compound & system & method & remark & r(Cl-Mo) [Å] & shortest Cl(adsorbate)–Co(surface) bond length [Å] & maximum bond length r_max(Cl–Co_surf) [Å] & z − z(top heavy atom of the adsorbate-free surface) [Å] \\
\hline
bare Co(0001) surface & Cl atom (bonded to Mo, and to 3 Co of the surface) of intact adsorbed MoOCl4, surface coverage 1.19 nm⁻² & r²SCAN+rVV10 & at best metastable, as a reacted form is lower & 2.66 & 2.37 & 2.55 & 2.0 \\